Calculated properties

Q: What does DFT (PBEsol) give for Hf$_4$Si$_3$Ge (Pmm2)?
A: The near-Fermi-level density of states (DOS, window half-width ≈ 0.2 eV) is 0.353 states/eV per atom.

Q: What does r2SCAN meta-GGA give for NbWMo$_2$ (F$\bar{4}$3m)?
A: The near-Fermi-level density of states (DOS, window half-width ≈ 0.2 eV) is 0.455 states/eV per atom, the average band velocity magnitude at E$_F$ is 7.620 10⁵ m/s, the Drude ħω_p (rms average over x, y and z) is 7.458 eV and the product of resistivity and electron mean free path, averaged over directions is 7.609 10⁻¹⁶ Ω m².

Task: estimate the DFT (PBEsol) result for HfCuNiAl (F$\bar{4}$3m) (cell parameters taken from HfPdNiAl).
Answer: near-Fermi-level density of states (DOS, window half-width ≈ 0.2 eV) 0.469 states/eV per atom, average band velocity magnitude at E$_F$ 4.123 10⁵ m/s, highest spin moment of any atom 0.000 Bohr magnetons, Drude ħω_p (rms average over x, y and z) 3.869 eV and product of resistivity and electron mean free path, averaged over directions 15.10 10⁻¹⁶ Ω m²

Q: What does DFT (PBEsol) give for MgZrIrCo (F$\bar{4}$3m) ((110) biaxial strain, ε = +3%)?
A: The near-Fermi-level density of states (DOS, window half-width ≈ 0.2 eV) is 0.366 states/eV per atom, the average band velocity magnitude at E$_F$ is 3.344 10⁵ m/s, the elastic strain energy is 22.77 meV atom⁻¹ and the average in-plane stress (tensile positive) is 7.428 GPa.

Q: What does DFT (PBEsol) give for Sc$_3$ZrCu$_2$ (P4/mmm) ((001) biaxial strain, ε = -2.4%)?
A: The near-Fermi-level density of states (DOS, window half-width ≈ 0.2 eV) is 0.937 states/eV per atom, the elastic strain energy is 10.03 meV atom⁻¹ and the average in-plane stress (tensile positive) is -3.478 GPa.

Q: What does r²SCAN+rVV10 give for ZrTiNi$_2$Ge$_4$ (P4mm) (P = 15 GPa)?
A: The near-Fermi-level density of states (DOS, window half-width ≈ 0.2 eV) is 0.615 states/eV per atom.

Task: estimate the SCAN result for BaMg (Imma).
Answer: near-Fermi-level density of states (DOS, window half-width ≈ 0.2 eV) 0.986 states/eV per atom and average band velocity magnitude at E$_F$ 3.921 10⁵ m/s

Q: What does DFT-LDA give for TiZnBi (I4/mmm) (shear strain of +5.4% between the [110] and [001] directions)?
A: The near-Fermi-level density of states (DOS, window half-width ≈ 0.2 eV) is 0.689 states/eV per atom.

Q: What does vdW-DF-cx give for ReVS3Se (P3m1, no. 156) (on the lattice of WReS3Se)?
A: The near-Fermi-level density of states (DOS, window half-width ≈ 0.2 eV) is 0.925 states/eV per atom, the spin polarization ratio near the Fermi energy is -5.58 % and the highest spin moment of any atom is 0.171 Bohr magnetons.

Q: What does LAK give for Ti4Ga2CN (P-3m1) (remark: doubtful: the average over energy may be far from the value at the Fermi level itself, and can even change the other way)?
A: The near-Fermi-level density of states (DOS, window half-width ≈ 0.2 eV) is 0.406 states/eV per atom.

Task: estimate the DFT (PBEsol) result for AuCu$_2$SbS$_4$ (I$\bar{4}$2m) (+2% uniaxial deformation along [001], cell otherwise fixed).
Answer: near-Fermi-level density of states (DOS, window half-width ≈ 0.2 eV) 0.297 states/eV per atom, elastic strain energy 2.474 meV atom⁻¹ and longitudinal stress in uniaxial tension (+) or compression (−) 1.844 GPa

Task: estimate the LDA (VWN) result for VRhZn (P4/nmm) (-3% biaxial (001) strain at constant perpendicular cell length) (remark: doubtful: the average over energy may be far from the value at the Fermi level itself, and can even change the other way).
Answer: near-Fermi-level density of states (DOS, window half-width ≈ 0.2 eV) 0.617 states/eV per atom

Q: What does rVV10 give for VPtS$_2$Se$_2$ (P3m1)?
A: The near-Fermi-level density of states (DOS, window half-width ≈ 0.2 eV) is 0.460 states/eV per atom, the spin polarization ratio near the Fermi energy is 75.19 %, the G$_{Hill}$ is 19.51 GPa, the E$_{VRH}$ is 51.19 GPa, the elastic stiffness constant C$_{11}$ is 113.0 GPa and the elastic stiffness constant C$_{12}$ is 52.22 GPa.

Q: What does HSE06 hybrid DFT give for PdAuNiSn$_2$ (P3m1) ((10$\bar{1}$0) biaxial strain, ε = +1%)?
A: The near-Fermi-level density of states (DOS, window half-width ≈ 0.2 eV) is 0.268 states/eV per atom, the elastic strain energy is 1.911 meV atom⁻¹ and the average in-plane stress (tensile positive) is 1.546 GPa.

Q: What does DFT-LDA give for Sn$_4$Si$_3$C (P3m1) (+2.25% biaxial (0001) strain at constant perpendicular cell length)?
A: The near-Fermi-level density of states (DOS, window half-width ≈ 0.2 eV) is 0.142 states/eV per atom.

Q: What does r2SCAN meta-GGA give for Sc$_2$PdCuAl$_4$ (Amm2) (cell parameters taken from Y$_2$PdCuAl$_4$)?
A: The near-Fermi-level density of states (DOS, window half-width ≈ 0.2 eV) is 0.318 states/eV per atom.

Q: What does HSE06 hybrid DFT give for ScZr$_2$MgN (P4/mmm)?
A: The near-Fermi-level density of states (DOS, window half-width ≈ 0.2 eV) is 0.356 states/eV per atom.

Q: What does DFT-LDA give for CsCo2P2 (I4/mmm)?
A: The near-Fermi-level density of states (DOS, window half-width ≈ 0.2 eV) is 0.451 states/eV per atom.

Task: estimate the DFT-LDA result for Nb6NiGa (Pm-3).
Answer: near-Fermi-level density of states (DOS, window half-width ≈ 0.2 eV) 1.454 states/eV per atom

Task: estimate the r2SCAN meta-GGA result for BaMgHg2Al2 (P-3m1) (on the lattice of BaMgAu2Al2).
Answer: near-Fermi-level density of states (DOS, window half-width ≈ 0.2 eV) 0.404 states/eV per atom

Task: estimate the DFT (PBEsol) result for AlB$_3$Sb$_4$ (R3m).
Answer: near-Fermi-level density of states (DOS, window half-width ≈ 0.2 eV) 0.148 states/eV per atom

Task: estimate the rVV10 result for MgFePt$_2$ (P4/mmm).
Answer: near-Fermi-level density of states (DOS, window half-width ≈ 0.2 eV) 0.522 states/eV per atom, average band velocity magnitude at E$_F$ 4.985 10⁵ m/s, spin polarization ratio near the Fermi energy -47.00 %, G$_{Hill}$ 72.01 GPa, E$_{VRH}$ 186.4 GPa and elastic stiffness constant C$_{11}$ 259.9 GPa

Q: What does OFR2 give for VRh (P4/mmm)?
A: The near-Fermi-level density of states (DOS, window half-width ≈ 0.2 eV) is 1.071 states/eV per atom and the average band velocity magnitude at E$_F$ is 4.411 10⁵ m/s.

Task: estimate the LDA (VWN) result for Sr$_2$Cu (I4/mcm) (cell parameters taken from Sr$_2$Au).
Answer: near-Fermi-level density of states (DOS, window half-width ≈ 0.2 eV) 0.868 states/eV per atom